Simulation summary

In the lab, La2Ti2O7 (P21) shows a density of 5.6 g/cm³. When La₂Ti₂O₇ [No. 36] is calculated with r2SCAN, the ρ_calc is 5.78 g/cm³, the energy relative to the most stable decomposition products is 6 meV per atom and the cohesive energy is 7.01 eV/atom.
In the lab, Th (Fm-3m) shows a density of 11.7 g/cm³ (cubic, 298 K) and a cohesive energy of 137.5 kcal/mol (α, A1, heat of sublimation at 298 K). When Th [No. 225] is calculated with PBE, the ρ_calc is 12.02 g/cm³, the energy relative to the most stable decomposition products is -3 meV per atom, the cohesive energy is 6.29 eV/atom and the DOS at EF is 1.33 per eV per atom.
When Rh₃In₃Ge₄ [No. 229] is calculated with r2SCAN, the ρ_calc is 8.60 g/cm³, the energy relative to the most stable decomposition products is -22 meV per atom, the cohesive energy is 4.31 eV/atom and the DOS at EF is 0.25 per eV per atom.
When Ir4Hg2B3 [Amm2] is calculated with r2SCAN+rVV10, the ρ_calc is 16.67 g/cm³, the energy relative to the most stable decomposition products is 91 meV per atom, the cohesive energy is 5.74 eV/atom and the DOS at EF is 0.33 per eV per atom.